DFT results

Compound  Symmetry  Theory  Remark  Result
orthorhombic VFe5  Cmmm, No. 65  N12  doubtful  average volume per atom 11.1 Å3/atom
tetragonal MgFe2Pd9  P4/mmm, No. 123  PBEsol  -  average volume per atom 14.3 Å3/atom
monoclinic Fe3Au5  P2/m, No. 10  BEEF-vdW  not the ground state  magnetization M 0.00 Bohr magnetons per atom
hexagonal Y3FeMg5  P-62m, No. 189  PBEsol+DMFT  not the ground state  largest long-lived d-shell local moment in the paramagnetic state 1.914 Bohr magnetons; largest instantaneous d-electron local moment 2.283 Bohr magnetons; mass enhancement factor 2.527